| compound | symmetry | case | theory | remark | result |
|---|---|---|---|---|---|
| monoclinic HfO2 | - | iridium interstitial, charge 0, spin 1/2, about C1 symmetry, nucleus: O with 4 Hf at 2.06 to 2.38 Å, 2.54 Å from the atom with the most spin | DD-PBE0 on HSE06 geometries | this charge is never the stable one | isotropic ¹⁷O HFCC -8.83 MHz; A_dip(¹⁷O) (A∥ = A_iso + 2A_dip) -2.54 MHz; ¹⁷O quadrupole coupling constant -1.05 MHz; integrated spin magnetization in the atom's Voronoi volume 0.017 electrons |
| amorphous In-Zn oxide (In:Zn = 1:3) | - | O atom (bonded to 1 In and 3 Zn; 3.52 Å from the defect) at interstitial H (charge -1; as a hydroxyl; nearest metals Zn at 2.5 Å, Zn at 2.6 Å, Zn at 2.7 Å, Zn at 2.7 Å and Zn at 2.8 Å) | DFT-r2SCAN | not checked against measurements; a learned potential made the glass; it may ionize in a larger cell; metals trap two of the electrons, and in HSE06 such forms are almost never as stable as charge +1; includes a lasting rearrangement of the glass; without the cell's charged background, about 0.2 eV higher per unit of positive charge; with the core hole its sign may differ | ΔEB(O 1s, initial state) with respect to the pristine-film O average 0.04 eV; ΔEB(O 1s, initial state) with respect to the same site in the defect-free cell -0.12 eV |
| reaction (CH3)2NNH2* → N(CH3)2* + NH2* on Ru(0001) precovered with 1.3 cod per nm² | - | 1.59 nm² cell, cod: 1,5-cyclooctadiene | optB88-vdW//rev-vdW-DF2 | the same calculation in rev-vdW-DF2 missed its lab check on clean surfaces' barriers | forward barrier Ea,fwd, referenced to the adsorbed reactant 0.23 eV |
| MoSi2 | I4/mmm | cleavage along a (001) plane doped with In at Si sites, C11b, In areal density 2.44 atoms/nm², i.e. 1 per 4 primitive cells of the cleavage plane, no net charge, cleavage between layers separated by 1.33 Å, symmetric Si termination | r²SCAN+rVV10 on r²SCAN geometries | not checked against measurements | segregation energy per In atom from the bulk to the relaxed fracture surface (negative for an embrittler) -2.38 eV; relaxed (W_sep − W_sep,pure)/W_sep,pure -17.0 %; relaxed work of separation W_sep (both surfaces combined) 4.54 J/m2 |
| Co | P63/mmc | (0001)[1-100] shear at a constant hydrostatic pressure of 8 GPa, other stress components relaxed, stress and strain relative to the hydrostatic state | DFT-PBEsol | - | frequency of the softest non-translational phonon mode in a small supercell under 8.8% shear strain (negative values denote imaginary modes) 1.81 THz |
| amorphous indium gallium zinc oxide with an atomic ratio of In:Ga:Zn = 2:3:1 | - | O atom (bonded to 1 In and 2 Ga; 3.67 Å from the defect) at an O vacancy holding one H (charge +1; as H on metal; the missing O was bonded to 1 In and 2 Ga; nearest metals Ga at 1.8 Å, In at 2.2 Å, Ga at 2.5 Å, Ga at 3.4 Å and Ga at 3.8 Å) | LAK on r²SCAN geometries | such values missed their lab check; a learned potential made the glass | ¹⁷O NMR quadrupolar coupling parameter C_Q 3.85 MHz |
| O diffusion into the Si/Ti-terminated Ti5Si3(0001) surface | - | adsorbed oxygen at 10.4 atoms per nm² (5 per cell), only the most loosely bound atom leaving the adlayer, from its most favorable surface site to its most favorable site at most 2.15 Å below the surface | RPBE + harmonic transition-state theory on rescaled rev-vdW-DF2 geometries and vibrations | not checked against measurements; metastable, as a structure with one of the layer's atoms under the surface lies lower; the saddle leads to a state with another adatom moved | log₁₀ k (T = 200 °C, k in s⁻¹) 6.2; log₁₀ k (T = 300 °C, k in s⁻¹) 7.4; log₁₀ k (T = 400 °C, k in s⁻¹) 8.2 |
| amorphous indium gallium zinc oxide with an atomic ratio of In:Ga:Zn = 5:1:3 | - | Zn atom (bonded to 5 O; 3.87 Å from the defect) at an O vacancy holding one H (charge +1; as H on metal; the missing O was bonded to 2 In and 2 Zn; nearest metals Zn at 1.8 Å, In at 2.2 Å, In at 2.2 Å, Zn at 2.9 Å and Zn at 3.5 Å) | DFT-r2SCAN | such values missed their lab check; a learned potential made the glass | ⁶⁷Zn NMR quadrupolar coupling parameter C_Q 17.5 MHz; quadrupolar asymmetry 0.83 |
| H at an interstitial site in amorphous In-Hf-Zn oxide (In:Hf:Zn = 3:1:2 at. ratio) | - | 145-atom cell, configuration 6 | DD-PBE0 | a learned potential made the glass; the activation energy is too high, to judge by measurements on In-Ga-Zn oxides; corrected for the glass's own relaxation | long-range migration barrier from the lowest-energy site, charge state +1 1.70 eV |
| amorphous SiO2 with 4.1 OH/nm² | - | band of the torsion of CH3 bonded to C (mixed with the Hf-N stretch of N bonded to two C and Hf; one mode per cell) at the reacting site before the step (O)2Hf(NEtMe)2* + H2O → (O)2Hf(NEtMe)(OH)* + HNEtMe (earlier: Hf(NEtMe)4 binds at O-H and loses NEtMe as HNEtMe, then the grafted group loses NEtMe as HNEtMe to another O-H), supercell cross-section 1.5 nm² | DFT-PBEsol | not checked against measurements; one small patch, and a learned potential made the glass; less sure, as it couples to atoms that were held | surface-normal component of the infrared intensity per cell 0.4 km/mol |
| CHOH* → COH* + H* step on a θ-CuAl2(101) slab with mixed Al/Cu termination | - | - | rev-vdW-DF2 | this method missed its lab check | forward barrier Ea,fwd, referenced to the adsorbed reactant 1.23 eV |
| a-Ga2O3 | - | Ga atom (bonded to 4 O; to 5 O without the defect; 2.21 Å from the defect) at an O vacancy (charge +2; the missing O was bonded to 3 Ga; nearest metals Ga at 2.1 Å, Ga at 2.2 Å, Ga at 3.0 Å, Ga at 3.1 Å and Ga at 3.3 Å) | DFT-r2SCAN | such values missed their lab check; a learned potential made the glass | ⁷¹Ga C_Q 18.4 MHz; quadrupolar asymmetry 0.87 |
| HfB2 | P6/mmm | Ir solute, chemical potentials bounded by the elemental phases or spontaneous vacancy formation, competing compounds not considered | DFT-r2SCAN | this method missed its lab check; may not be converged with the cell's size; this route is in doubt | equilibrium activation energy for diffusion by the Hf vacancy mechanism, relative to its most stable site (Hf-rich limit) 11.56 eV; equilibrium activation energy for diffusion by the Hf vacancy mechanism, relative to its most stable site (B-rich limit) 5.89 eV |
| amorphous indium gallium zinc oxide with an atomic ratio of In:Ga:Zn = 1:2:1 | - | O atom (of those within 4 Å) whose 1s level changes most at an O vacancy holding one H (charge +1) | HSE06 on r²SCAN geometries | such values missed their lab check; a learned potential made the glass; some sites include a lasting rearrangement of the glass | ¹⁷O NQCC magnitude abs(C_Q), averaged over the 3 sites where it is bonded to 1 In, 1 Ga and 1 Zn 6.02 MHz |
| monoclinic ZrO2 | P21/c | substitutional iron on the zirconium site, 300 K, defect conc. 1E20/cm3, q = -1, 5 unpaired e⁻, relaxation-time approx., excl. free-carrier scattering | HSE06 (partly with r²SCAN force constants) + T-matrix and Boltzmann transport | the same calculation in r2SCAN missed its lab check on dopants that give free carriers; the defect's scattering is probably a little low; leaves out scattering by the defect's spin or reorientation; the host's anharmonic force constants fit less well than usual | frequency at which the cumulative κL reaches 50% of its total 2.9 THz; phonon MFP Λ at κ_cum/κL = 50% 19 nm |
| H interstitial near where HfO2 meets the (0001) face of GaN | - | 4.6 Å into amorphous HfO2 from interface 2, N face (000-1) of GaN against HfO2, bonded to 1 O at charge +1 and to 3 Hf at charge -1 | DFT-HSE06 | one site in one model | total spin magnetization in charge state -1 0.00 Bohr magnetons; d_min of the H atom (bond to Hf, q = -1) 1.991 angstrom; IAO partial charge on H (charge state -1) -0.23 e |